DFT results

ordered ScAgTiSe3.5S0.5 in No. 8 by HSE06 (remark: doubtful: it includes the strain energy of another functional's geometry) → mixing enthalpy with respect to Imma ScAgTiS4 and Imma ScAgTiSe4 4.688 meV/atom